DFT results

r2SCAN+D3(BJ)-ATM gives Sn-site Al (site 4 of 4) in Sn<sub>4</sub>S<sub>6</sub>SeTe (P3m1) (1 in 16) (remark: doubtful) a substitution energy of -0.84 eV.